Relaxed structures from a DFT study of Cu(P(CH3)3)(acac) adsorbed on Al-terminated θ-CuAl2(001) precovered with 10.9 Al per nm²

They can include metastable forms and reference structures, such as a clean host or a free molecule. Learned potentials proposed many of the starting structures, and made any amorphous part.

A slab (Al100C8Cu31H16O2P), relaxed in rev-vdW-DF2 with the first 60 atoms held:
158
Lattice="13.5152 0 0 0 13.5152 0 0 0 27.5" pbc="T T F"
Al 2.275 0.068 6
Al 5.474 0.428 6
Al 13.447 2.275 6
Al 3.131 2.635 6
Al 7.681 2.771 6
Al 10.88 3.131 6
Al 5.338 4.978 6
Al 8.537 5.338 6
Al 13.087 5.474 6
Al 2.771 5.834 6
Al 10.744 7.681 6
Al 0.428 8.041 6
Al 4.978 8.177 6
Al 8.177 8.537 6
Al 2.635 10.384 6
Al 5.834 10.744 6
Al 10.384 10.88 6
Al 0.068 11.24 6
Al 8.041 13.087 6
Al 11.24 13.447 6
Cu 0 0 7.218
Cu 9.461 1.352 7.218
Cu 5.406 2.703 7.218
Cu 1.352 4.055 7.218
Cu 10.812 5.406 7.218
Cu 6.758 6.758 7.218
Cu 2.703 8.109 7.218
Cu 12.164 9.461 7.218
Cu 8.109 10.812 7.218
Cu 4.055 12.164 7.218
Al 3.987 0.924 8.435
Al 7.186 1.284 8.435
Al 11.736 1.419 8.435
Al 1.419 1.779 8.435
Al 9.393 3.627 8.435
Al 12.591 3.987 8.435
Al 3.627 4.122 8.435
Al 6.826 4.482 8.435
Al 1.284 6.33 8.435
Al 4.482 6.69 8.435
Al 9.033 6.826 8.435
Al 12.232 7.186 8.435
Al 6.69 9.033 8.435
Al 9.889 9.393 8.435
Al 0.924 9.529 8.435
Al 4.122 9.889 8.435
Al 12.096 11.736 8.435
Al 1.779 12.096 8.435
Al 6.33 12.232 8.435
Al 9.529 12.591 8.435
Cu 0 0 9.653
Cu 9.461 1.352 9.653
Cu 5.406 2.703 9.653
Cu 1.352 4.055 9.653
Cu 10.812 5.406 9.653
Cu 6.758 6.758 9.653
Cu 2.703 8.109 9.653
Cu 12.164 9.461 9.653
Cu 8.109 10.812 9.653
Cu 4.055 12.164 9.653
Al 2.299 0.059 10.787
Al 5.471 0.42 10.834
Al 13.462 2.293 10.841
Al 3.153 2.657 10.792
Al 10.894 3.128 10.798
Al 5.307 4.998 10.831
Al 8.491 5.286 10.761
Al 13.1 5.476 10.812
Al 10.82 7.678 10.827
Al 0.412 8.006 10.829
Al 8.194 8.535 10.807
Al 2.608 10.396 10.825
Al 10.399 10.929 10.81
Al 7.996 13.12 10.811
Al 7.631 2.714 10.869
Al 2.749 5.841 10.919
Al 4.989 8.163 10.867
Al 5.839 10.77 10.873
Al 0.027 11.276 10.872
Al 11.243 13.471 10.851
Cu 9.414 1.387 12.148
Cu 5.38 2.714 12.057
Cu 1.372 4.044 12.143
Cu 10.819 5.384 12.073
Cu 2.707 8.102 12.148
Cu 12.14 9.509 12.112
Cu 8.09 10.848 12.117
Cu 4.054 12.169 12.134
Cu 13.514 0.051 12.151
Cu 6.772 6.733 12.17
Al 1.752 1.668 12.926
Al 9.225 3.716 12.941
Al 9.148 6.894 12.922
Al 11.753 1.58 13.045
Al 12.616 4.128 13.15
Al 9.879 9.417 13.051
Al 0.868 9.521 13.064
Al 4.21 9.881 13.082
Al 1.718 12.076 13.117
Al 9.49 12.65 13.07
Al 3.649 4.142 13.188
Al 6.641 4.464 13.241
Al 6.731 9.024 13.168
Al 4.328 0.877 13.297
Al 1.208 6.301 13.293
Al 4.539 6.708 13.312
Al 12.195 7.153 13.27
Al 12.072 11.842 13.263
Al 6.385 12.362 13.251
Al 7.14 1.486 13.464
Al 2.646 8.229 14.739
Al 0.092 0.479 14.83
Al 1.22 3.57 14.838
Al 10.606 5.224 14.844
Al 7.346 6.757 14.837
Al 12.125 9.477 14.766
Al 8.249 10.721 14.843
Al 3.861 12.13 14.838
Al 9.64 1.456 14.886
Al 5.204 2.848 15.132
Al 8.157 3.763 15.345
Al 9.889 7.923 15.318
Al 2.763 1.215 15.406
Al 12.093 2.831 15.443
Al 2.867 5.571 15.424
Al 5.649 10.199 15.426
Al 1.549 10.602 15.438
Al 10.311 12.364 15.553
Al 5.1 7.675 15.936
Al 12.788 11.77 16.046
Cu 6.607 5.245 16.626
O 5.268 3.528 16.808
O 4.844 6.472 17.246
C 3.523 5.839 17.374
H 2.536 7.784 17.613
C 4.383 3.493 17.853
H 4.258 1.356 18.029
C 3.585 4.549 18.116
H 9.815 6.258 18.1
C 2.603 6.807 18.118
H 1.582 6.399 18.195
H 9.227 3.458 18.451
P 7.652 5.298 18.639
H 8.671 7.504 18.649
C 4.436 2.24 18.668
C 9.032 6.483 18.839
H 2.898 4.439 18.962
H 5.436 2.109 19.116
H 7.678 2.913 19.132
H 2.988 6.979 19.141
C 8.425 3.719 19.158
H 3.686 2.25 19.47
H 9.457 6.425 19.853
H 6.099 6.693 19.86
C 6.555 5.711 20.048
H 5.742 4.973 20.1
H 8.846 3.796 20.172
H 7.111 5.728 20.998

A slab (Al100C8Cu31H16O2P), relaxed in rev-vdW-DF2 with the first 60 atoms held:
158
Lattice="13.5152 0 0 0 13.5152 0 0 0 27.5" pbc="T T F"
Al 2.275 0.068 6
Al 5.474 0.428 6
Al 13.447 2.275 6
Al 3.131 2.635 6
Al 7.681 2.771 6
Al 10.88 3.131 6
Al 5.338 4.978 6
Al 8.537 5.338 6
Al 13.087 5.474 6
Al 2.771 5.834 6
Al 10.744 7.681 6
Al 0.428 8.041 6
Al 4.978 8.177 6
Al 8.177 8.537 6
Al 2.635 10.384 6
Al 5.834 10.744 6
Al 10.384 10.88 6
Al 0.068 11.24 6
Al 8.041 13.087 6
Al 11.24 13.447 6
Cu 0 0 7.218
Cu 9.461 1.352 7.218
Cu 5.406 2.703 7.218
Cu 1.352 4.055 7.218
Cu 10.812 5.406 7.218
Cu 6.758 6.758 7.218
Cu 2.703 8.109 7.218
Cu 12.164 9.461 7.218
Cu 8.109 10.812 7.218
Cu 4.055 12.164 7.218
Al 3.987 0.924 8.435
Al 7.186 1.284 8.435
Al 11.736 1.419 8.435
Al 1.419 1.779 8.435
Al 9.393 3.627 8.435
Al 12.591 3.987 8.435
Al 3.627 4.122 8.435
Al 6.826 4.482 8.435
Al 1.284 6.33 8.435
Al 4.482 6.69 8.435
Al 9.033 6.826 8.435
Al 12.232 7.186 8.435
Al 6.69 9.033 8.435
Al 9.889 9.393 8.435
Al 0.924 9.529 8.435
Al 4.122 9.889 8.435
Al 12.096 11.736 8.435
Al 1.779 12.096 8.435
Al 6.33 12.232 8.435
Al 9.529 12.591 8.435
Cu 0 0 9.653
Cu 9.461 1.352 9.653
Cu 5.406 2.703 9.653
Cu 1.352 4.055 9.653
Cu 10.812 5.406 9.653
Cu 6.758 6.758 9.653
Cu 2.703 8.109 9.653
Cu 12.164 9.461 9.653
Cu 8.109 10.812 9.653
Cu 4.055 12.164 9.653
Al 2.293 0.041 10.803
Al 5.491 0.418 10.799
Al 13.442 2.29 10.816
Al 3.152 2.626 10.791
Al 10.861 3.15 10.832
Al 5.322 5.003 10.827
Al 8.514 5.318 10.844
Al 13.097 5.485 10.814
Al 0.419 8.012 10.81
Al 8.178 8.521 10.803
Al 2.627 10.372 10.841
Al 10.415 10.914 10.797
Al 8.003 13.108 10.801
Al 11.261 13.461 10.821
Al 7.663 2.747 10.894
Al 2.736 5.85 10.863
Al 10.771 7.661 10.866
Al 4.989 8.185 10.854
Al 5.846 10.745 10.88
Al 0.053 11.241 10.862
Cu 0.028 0.024 12.133
Cu 9.46 1.362 12.115
Cu 5.409 2.74 12.108
Cu 1.366 4.012 12.113
Cu 6.748 6.756 12.079
Cu 2.728 8.077 12.142
Cu 12.153 9.45 12.124
Cu 8.105 10.82 12.108
Cu 4.069 12.126 12.132
Cu 10.777 5.43 12.15
Al 11.789 1.523 13.03
Al 1.678 1.693 12.953
Al 3.654 4.277 13.008
Al 9.859 9.286 12.981
Al 9.576 12.621 13.004
Al 4.198 0.864 13.141
Al 12.623 4.064 13.092
Al 0.88 9.461 13.106
Al 4.181 9.84 13.133
Al 1.711 12.037 13.127
Al 9.369 3.63 13.159
Al 6.803 4.534 13.201
Al 8.94 6.801 13.179
Al 12.354 7.108 13.224
Al 6.772 8.941 13.208
Al 12.146 11.788 13.215
Al 6.376 12.332 13.244
Al 7.177 1.332 13.286
Al 1.355 6.194 13.314
Al 4.639 6.799 13.345
Al 12.013 9.425 14.749
Al 8.337 10.825 14.688
Al 5.121 2.84 14.842
Al 2.627 8.066 14.773
Al 3.876 12.205 14.811
Al 0.107 0.484 14.879
Al 9.71 1.351 14.851
Al 1.197 3.572 14.895
Al 10.851 5.381 14.871
Al 5.737 10.351 15.323
Al 2.834 1.268 15.418
Al 12.05 2.834 15.41
Al 7.746 3.073 15.439
Al 1.761 10.518 15.428
Al 10.529 12.308 15.441
Al 3.197 5.263 15.473
Al 8.136 5.608 15.477
Al 9.596 8.237 15.465
Al 5.061 6.969 16.022
Al 12.981 11.649 15.978
O 6.81 6.339 16.589
Cu 8.085 9.639 16.806
O 5.827 9.614 16.926
H 8.243 13.181 17.339
C 5.208 8.389 17.479
H 3.228 9.284 17.618
C 7.024 6.766 17.903
H 6.62 12.663 17.86
H 9.071 6.165 18.172
C 7.673 12.742 18.173
C 3.972 8.79 18.263
C 6.23 7.746 18.369
H 10.639 11.758 18.442
P 8.31 11.063 18.551
H 7.871 4.953 18.67
C 8.083 6.035 18.651
H 3.492 7.907 18.714
H 4.232 9.496 19.075
H 7.746 13.403 19.05
C 9.978 11.387 19.238
H 6.329 8.05 19.416
H 10.401 10.446 19.619
H 8.149 6.41 19.681
H 6.296 10.539 19.804
C 7.356 10.659 20.067
H 9.936 12.126 20.053
H 7.719 9.715 20.498
H 7.458 11.46 20.815

A slab (Al100C8Cu31H16O2P), relaxed in rev-vdW-DF2 with the first 60 atoms held:
158
Lattice="13.5152 0 0 0 13.5152 0 0 0 27.5" pbc="T T F"
Al 2.275 0.068 6
Al 5.474 0.428 6
Al 13.447 2.275 6
Al 3.131 2.635 6
Al 7.681 2.771 6
Al 10.88 3.131 6
Al 5.338 4.978 6
Al 8.537 5.338 6
Al 13.087 5.474 6
Al 2.771 5.834 6
Al 10.744 7.681 6
Al 0.428 8.041 6
Al 4.978 8.177 6
Al 8.177 8.537 6
Al 2.635 10.384 6
Al 5.834 10.744 6
Al 10.384 10.88 6
Al 0.068 11.24 6
Al 8.041 13.087 6
Al 11.24 13.447 6
Cu 0 0 7.218
Cu 9.461 1.352 7.218
Cu 5.406 2.703 7.218
Cu 1.352 4.055 7.218
Cu 10.812 5.406 7.218
Cu 6.758 6.758 7.218
Cu 2.703 8.109 7.218
Cu 12.164 9.461 7.218
Cu 8.109 10.812 7.218
Cu 4.055 12.164 7.218
Al 3.987 0.924 8.435
Al 7.186 1.284 8.435
Al 11.736 1.419 8.435
Al 1.419 1.779 8.435
Al 9.393 3.627 8.435
Al 12.591 3.987 8.435
Al 3.627 4.122 8.435
Al 6.826 4.482 8.435
Al 1.284 6.33 8.435
Al 4.482 6.69 8.435
Al 9.033 6.826 8.435
Al 12.232 7.186 8.435
Al 6.69 9.033 8.435
Al 9.889 9.393 8.435
Al 0.924 9.529 8.435
Al 4.122 9.889 8.435
Al 12.096 11.736 8.435
Al 1.779 12.096 8.435
Al 6.33 12.232 8.435
Al 9.529 12.591 8.435
Cu 0 0 9.653
Cu 9.461 1.352 9.653
Cu 5.406 2.703 9.653
Cu 1.352 4.055 9.653
Cu 10.812 5.406 9.653
Cu 6.758 6.758 9.653
Cu 2.703 8.109 9.653
Cu 12.164 9.461 9.653
Cu 8.109 10.812 9.653
Cu 4.055 12.164 9.653
Al 2.289 0.034 10.825
Al 5.48 0.421 10.82
Al 13.466 2.262 10.821
Al 3.147 2.605 10.774
Al 10.89 3.129 10.814
Al 5.318 4.994 10.801
Al 13.109 5.493 10.811
Al 2.715 5.854 10.831
Al 0.409 8.041 10.818
Al 5.012 8.227 10.788
Al 8.172 8.522 10.825
Al 2.614 10.387 10.827
Al 10.404 10.89 10.822
Al 8.008 13.121 10.801
Al 11.263 13.451 10.816
Al 7.686 2.757 10.856
Al 8.548 5.348 10.858
Al 10.749 7.662 10.873
Al 5.853 10.77 10.884
Al 0.026 11.224 10.9
Cu 9.471 1.383 12.117
Cu 5.423 2.726 12.104
Cu 1.38 4.025 12.087
Cu 10.846 5.402 12.109
Cu 2.68 8.137 12.1
Cu 8.12 10.832 12.092
Cu 4.059 12.13 12.145
Cu 0.04 13.51 12.147
Cu 6.764 6.758 12.151
Cu 12.091 9.456 12.183
Al 1.665 1.709 12.981
Al 12.672 3.969 13.046
Al 3.628 4.165 13.005
Al 4.417 6.683 12.988
Al 9.639 12.63 12.966
Al 11.795 1.458 13.071
Al 6.908 4.425 13.072
Al 9.788 9.235 13.083
Al 4.249 9.817 13.09
Al 1.704 11.939 13.095
Al 4.221 0.893 13.197
Al 9.47 3.644 13.192
Al 12.382 7.124 13.175
Al 0.834 9.371 13.192
Al 6.373 12.365 13.205
Al 7.199 1.352 13.291
Al 1.384 6.238 13.299
Al 9.017 6.659 13.299
Al 6.864 8.959 13.311
Al 12.174 11.775 13.315
Al 8.322 10.947 14.656
Al 11.113 5.358 14.795
Al 6.408 6.533 14.774
Al 2.773 8.109 14.795
Al 12.007 9.384 14.83
Al 3.83 12.224 14.806
Al 0.168 0.383 14.887
Al 9.666 1.408 14.861
Al 1.4 3.788 14.87
Al 5.128 2.984 14.961
Al 3.657 5.528 15.339
Al 5.764 10.439 15.273
Al 2.815 1.345 15.43
Al 12.209 2.801 15.413
Al 7.783 3.307 15.4
Al 1.711 10.515 15.47
Al 10.454 12.401 15.495
Al 9.682 8.197 15.648
Al 8.807 5.667 15.989
Al 12.897 11.635 16.057
Cu 7.368 7.421 16.81
O 8.75 9.171 16.957
O 6.032 9.982 17.005
H 5.179 12.404 17.9
H 5.38 4.751 17.968
H 3.914 7.281 17.974
C 6.437 10.69 18.041
C 8.83 9.886 18.055
H 10.94 10.227 18.079
C 7.732 10.609 18.555
C 5.424 11.616 18.637
P 6.209 6.92 18.663
C 5.946 5.117 18.838
C 4.512 7.586 18.847
C 10.144 9.87 18.76
H 4.479 11.085 18.834
H 6.917 4.604 18.856
H 4.543 8.683 18.871
H 10.404 8.83 19.027
H 7.927 11.197 19.453
H 5.78 12.094 19.558
H 10.142 10.49 19.665
H 5.386 4.891 19.759
H 4.038 7.206 19.765
H 7.997 6.917 20.31
C 6.992 7.36 20.266
H 7.091 8.452 20.336
H 6.395 6.99 21.114

A slab (Al100C8Cu31H16O2P), relaxed in rev-vdW-DF2 with the first 60 atoms held:
158
Lattice="13.5152 0 0 0 13.5152 0 0 0 27.5" pbc="T T F"
Al 2.275 0.068 6
Al 5.474 0.428 6
Al 13.447 2.275 6
Al 3.131 2.635 6
Al 7.681 2.771 6
Al 10.88 3.131 6
Al 5.338 4.978 6
Al 8.537 5.338 6
Al 13.087 5.474 6
Al 2.771 5.834 6
Al 10.744 7.681 6
Al 0.428 8.041 6
Al 4.978 8.177 6
Al 8.177 8.537 6
Al 2.635 10.384 6
Al 5.834 10.744 6
Al 10.384 10.88 6
Al 0.068 11.24 6
Al 8.041 13.087 6
Al 11.24 13.447 6
Cu 0 0 7.218
Cu 9.461 1.352 7.218
Cu 5.406 2.703 7.218
Cu 1.352 4.055 7.218
Cu 10.812 5.406 7.218
Cu 6.758 6.758 7.218
Cu 2.703 8.109 7.218
Cu 12.164 9.461 7.218
Cu 8.109 10.812 7.218
Cu 4.055 12.164 7.218
Al 3.987 0.924 8.435
Al 7.186 1.284 8.435
Al 11.736 1.419 8.435
Al 1.419 1.779 8.435
Al 9.393 3.627 8.435
Al 12.591 3.987 8.435
Al 3.627 4.122 8.435
Al 6.826 4.482 8.435
Al 1.284 6.33 8.435
Al 4.482 6.69 8.435
Al 9.033 6.826 8.435
Al 12.232 7.186 8.435
Al 6.69 9.033 8.435
Al 9.889 9.393 8.435
Al 0.924 9.529 8.435
Al 4.122 9.889 8.435
Al 12.096 11.736 8.435
Al 1.779 12.096 8.435
Al 6.33 12.232 8.435
Al 9.529 12.591 8.435
Cu 0 0 9.653
Cu 9.461 1.352 9.653
Cu 5.406 2.703 9.653
Cu 1.352 4.055 9.653
Cu 10.812 5.406 9.653
Cu 6.758 6.758 9.653
Cu 2.703 8.109 9.653
Cu 12.164 9.461 9.653
Cu 8.109 10.812 9.653
Cu 4.055 12.164 9.653
Al 2.291 0.058 10.801
Al 13.466 2.291 10.842
Al 3.155 2.628 10.797
Al 10.898 3.13 10.805
Al 5.327 4.999 10.807
Al 8.508 5.308 10.805
Al 13.083 5.462 10.807
Al 0.405 8.001 10.807
Al 4.985 8.211 10.82
Al 8.173 8.52 10.843
Al 10.408 10.905 10.812
Al 7.993 13.104 10.816
Al 11.26 13.457 10.831
Al 5.468 0.418 10.854
Al 7.639 2.724 10.873
Al 2.737 5.866 10.853
Al 10.778 7.656 10.873
Al 2.645 10.386 10.866
Al 5.838 10.743 10.88
Al 0.056 11.273 10.886
Cu 0.015 0.046 12.144
Cu 9.451 1.352 12.125
Cu 5.392 2.713 12.139
Cu 1.386 4.044 12.123
Cu 10.785 5.374 12.098
Cu 6.755 6.77 12.062
Cu 2.699 8.14 12.13
Cu 12.143 9.479 12.142
Cu 8.099 10.802 12.128
Cu 4.064 12.114 12.097
Al 1.711 1.715 12.99
Al 9.27 3.648 13.01
Al 3.668 4.303 13.008
Al 9.876 9.255 13.031
Al 0.912 9.588 12.987
Al 9.595 12.595 12.997
Al 11.793 1.574 13.057
Al 8.967 6.746 13.139
Al 12.661 4.131 13.155
Al 6.743 4.593 13.187
Al 1.159 6.308 13.185
Al 4.555 6.837 13.165
Al 6.611 8.989 13.201
Al 1.843 12.215 13.168
Al 4.261 0.77 13.283
Al 7.162 1.271 13.292
Al 12.118 7.108 13.344
Al 12.161 11.842 13.341
Al 6.309 12.206 13.284
Al 4.105 9.966 13.449
Al 2.471 8.026 14.744
Al 8.381 10.728 14.684
Al 9.635 1.478 14.828
Al 12.229 9.475 14.764
Al 0.128 0.365 14.873
Al 5.163 2.932 14.868
Al 1.436 3.802 14.855
Al 10.65 5.116 14.897
Al 1.429 10.692 15.327
Al 4.176 12.25 15.272
Al 2.778 1.214 15.447
Al 12.258 2.828 15.447
Al 7.898 3.507 15.377
Al 3.663 5.492 15.445
Al 10.087 7.856 15.4
Al 10.333 12.449 15.51
Al 5.667 7.467 15.587
Al 8.017 6.154 15.681
Cu 3.556 9.833 16.046
Al 12.718 11.737 16.195
O 5.437 8.971 16.499
Al 6.533 10.343 16.493
O 5.571 12.029 16.704
H 6.014 1.257 16.971
C 6.131 12.765 17.696
C 5.698 0.649 17.85
H 4.596 0.739 17.884
H 9.454 9.891 18.087
C 7.533 10.845 18.11
H 0.589 9.339 18.153
P 2.948 9.931 18.258
H 1.622 7.907 18.402
H 1.828 12.086 18.419
C 7.152 12.141 18.433
C 1.462 8.954 18.7
H 6.135 1.099 18.751
C 8.66 10.167 18.808
H 3.531 12.18 18.948
C 2.614 11.575 18.995
H 4.451 8.21 19.076
H 8.336 9.208 19.25
H 7.633 12.727 19.228
H 5.146 9.831 19.297
C 4.222 9.241 19.381
H 9.117 10.783 19.6
H 1.266 9.003 19.782
H 2.297 11.482 20.045
H 3.865 9.254 20.422

A slab (Al100Cu30), relaxed in rev-vdW-DF2 with the first 60 atoms held:
130
Lattice="13.5152 0 0 0 13.5152 0 0 0 27.5" pbc="T T F"
Al 2.275 0.068 6
Al 5.474 0.428 6
Al 13.447 2.275 6
Al 3.131 2.635 6
Al 7.681 2.771 6
Al 10.88 3.131 6
Al 5.338 4.978 6
Al 8.537 5.338 6
Al 13.087 5.474 6
Al 2.771 5.834 6
Al 10.744 7.681 6
Al 0.428 8.041 6
Al 4.978 8.177 6
Al 8.177 8.537 6
Al 2.635 10.384 6
Al 5.834 10.744 6
Al 10.384 10.88 6
Al 0.068 11.24 6
Al 8.041 13.087 6
Al 11.24 13.447 6
Cu 0 0 7.218
Cu 9.461 1.352 7.218
Cu 5.406 2.703 7.218
Cu 1.352 4.055 7.218
Cu 10.812 5.406 7.218
Cu 6.758 6.758 7.218
Cu 2.703 8.109 7.218
Cu 12.164 9.461 7.218
Cu 8.109 10.812 7.218
Cu 4.055 12.164 7.218
Al 3.987 0.924 8.435
Al 7.186 1.284 8.435
Al 11.736 1.419 8.435
Al 1.419 1.779 8.435
Al 9.393 3.627 8.435
Al 12.591 3.987 8.435
Al 3.627 4.122 8.435
Al 6.826 4.482 8.435
Al 1.284 6.33 8.435
Al 4.482 6.69 8.435
Al 9.033 6.826 8.435
Al 12.232 7.186 8.435
Al 6.69 9.033 8.435
Al 9.889 9.393 8.435
Al 0.924 9.529 8.435
Al 4.122 9.889 8.435
Al 12.096 11.736 8.435
Al 1.779 12.096 8.435
Al 6.33 12.232 8.435
Al 9.529 12.591 8.435
Cu 0 0 9.653
Cu 9.461 1.352 9.653
Cu 5.406 2.703 9.653
Cu 1.352 4.055 9.653
Cu 10.812 5.406 9.653
Cu 6.758 6.758 9.653
Cu 2.703 8.109 9.653
Cu 12.164 9.461 9.653
Cu 8.109 10.812 9.653
Cu 4.055 12.164 9.653
Al 2.285 0.05 10.814
Al 5.479 0.421 10.826
Al 13.477 2.288 10.842
Al 3.154 2.63 10.791
Al 10.907 3.132 10.801
Al 5.322 5 10.818
Al 8.52 5.311 10.809
Al 13.101 5.482 10.821
Al 0.407 8.011 10.823
Al 4.996 8.206 10.811
Al 8.194 8.517 10.825
Al 2.588 10.388 10.813
Al 10.391 10.885 10.841
Al 8.001 13.106 10.807
Al 11.249 13.444 10.843
Al 7.658 2.734 10.868
Al 2.732 5.86 10.879
Al 10.789 7.655 10.895
Al 5.85 10.775 10.864
Al 0.011 11.245 10.896
Cu 9.463 1.359 12.12
Cu 5.423 2.727 12.116
Cu 1.392 4.054 12.126
Cu 10.817 5.382 12.107
Cu 6.768 6.758 12.058
Cu 2.7 8.11 12.125
Cu 12.117 9.46 12.149
Cu 8.091 10.803 12.122
Cu 4.036 12.148 12.123
Cu 0.013 0.027 12.157
Al 11.802 1.589 13.037
Al 1.706 1.708 12.977
Al 9.289 3.648 13.02
Al 3.664 4.213 13.048
Al 4.233 9.857 13.02
Al 9.505 12.616 13.044
Al 4.557 6.739 13.128
Al 8.988 6.751 13.126
Al 9.829 9.299 13.111
Al 0.861 9.396 13.135
Al 1.695 11.984 13.101
Al 4.252 0.846 13.225
Al 12.69 4.133 13.162
Al 6.763 4.59 13.199
Al 6.767 8.899 13.241
Al 6.339 12.287 13.242
Al 7.183 1.323 13.304
Al 12.262 7.09 13.312
Al 12.085 11.821 13.283
Al 1.35 6.294 13.374
Al 9.674 1.423 14.839
Al 2.841 8.215 14.843
Al 12.127 9.465 14.782
Al 8.156 10.765 14.798
Al 3.828 12.117 14.844
Al 0.149 0.416 14.851
Al 5.221 2.886 14.9
Al 1.399 3.727 14.902
Al 10.69 5.129 14.869
Al 2.839 1.302 15.443
Al 12.212 2.814 15.439
Al 7.921 3.488 15.396
Al 3.494 5.538 15.414
Al 10.073 7.778 15.424
Al 5.535 10.042 15.401
Al 1.543 10.534 15.464
Al 10.304 12.288 15.533
Al 7.928 6.149 15.657
Al 5.497 7.385 15.667
Al 12.787 11.741 16.074
